formula, space group, case, method, result
CaPtGe2, Immm, -, r²SCAN, bulk modulus B 100 GPa
La2Te2S, Pnma, -, r2SCAN+rVV10, atomic volume 31 Å^3/atom
cubic BaNbO3, -, (100) slab, r2SCAN+rVV10, E_surf 1.5 J m⁻²
Mg2ZnAs2, P3m1, -, "the study of doping limits (r2SCAN+rVV10, against HSE06's band edges)", n-type doping limit below the conduction band minimum 0.21 eV; VBM-referenced Fermi energy at the hole-doping limit -0.48 eV